First-principles data

| Formula | Space group | System | Method | Remark | Result |
|---|---|---|---|---|---|
| C2H10N2Se5 | P21212 | - | vdW-DF2 | - | hole mass (harmonic mean over directions) 2.396 m_e |
| PtCoCd2N | P4/mmm | - | GGA-PBEsol | without LO-TO splitting | highest zone-center phonon 932 cm-1 |
| Ag3Pt4W | I4/mmm | - | TM | - | density of states within about 0.2 eV of the Fermi level 0.559 states/eV per atom |
| TiLa2N2S2 | I4/mmm | - | r²SCAN | - | hole mass (harmonic mean over directions) 0.322 m_e |
| Al2PtRh2IrMn2 | I-4 | - | HSE06 | doubtful: it includes the strain energy of another functional's geometry | energy relative to the P-4m2 order with 100% unlike pairs 12.94 meV/atom |
| Pt5W | P-62m | - | r2SCAN-L | - | formation energy -0.15 eV/atom |
| C3H5N9 | P-1 | +2% biaxial strain in the (001) plane, other dimensions held | r2SCAN+D3(BJ) | - | electron effective mass 2.55 m_e |
| AgZrSc4 | P4/mmm | - | GGA-PBEsol | - | calculated band gap 0.00 eV |
| Ti3Se4Te2 | C2/m | on the lattice of Hf3Se4Te2 | rev-vdW-DF2 | - | density of states within about 0.2 eV of the Fermi level 0.492 states/eV per atom |
| CuV4Te8 | F-43m | - | HSE06 | - | density of states within about 0.4 eV of the Fermi level 0.218 states/eV per atom; spin polarisation near the Fermi level -27.18 %; largest spin moment on one atom 1.986 μB |
| Pt3OsY2Si4 | P-4m2 | +2.4% biaxial strain in the (001) plane, other dimensions held | HSE06 | - | density of states within about 0.2 eV of the Fermi level 0.244 states/eV per atom; energy relative to the unstrained cell 23.62 meV/atom; mean in-plane stress, positive in tension 8.859 GPa |
| ordered Cd0.5Hg0.25Zn0.25S | Pm | Pm order with 62% unlike pairs | GGA-PBEsol | - | volume 23.5 Å³/atom |